Calculated properties

According to rev-vdW-DF2, solid Hf(C5Me5)(BH4)2Cl (molecular solid in P21/c, primitive cell of 4 formula units, assumed to pack like the corresponding zirconium compound) has a mean Hf-Cl bond length of 2.397 Å, a mean Hf-C bond length of 2.478 Å, a mean Hf-B bond length of 2.315 Å, a shortest intermolecular B-H contact of 2.83 Å, a shortest intermolecular Cl-H contact of 2.85 Å and a shortest intermolecular C-B contact of 3.51 Å. At the rev-vdW-DF2 level, solid Hf(hmds)(C5H5)Cl2 (molecular crystal, space group P-1, 2 formula units per primitive cell, hypothetical packing copied from the Ti analogue) shows a mean Hf-Cl bond length of 2.381 Å, a mean Hf-N bond length of 2.023 Å, a mean Hf-C bond length of 2.501 Å, a shortest intermolecular C-C contact of 3.24 Å, a shortest intermolecular Cl-H contact of 2.80 Å and a shortest intermolecular H-H contact of 2.24 Å.